Simulation summary

beta-PbO (Pbcm) was studied in HSE06, where its calculated VBM–CBM gap equals 2.93 eV. Experiment gives it a band gap of 2.8 eV (massicot (β), approximate value).

Within r2SCAN, double perovskite Ca2MgOsO6 is found to have a crystal density of 5.67 g cm⁻³, a formation energy with respect to competing phases of -48 meV/atom, an E_coh per atom of 5.57 eV atom⁻¹ and a total DOS at the Fermi energy of 0.34 per eV per atom.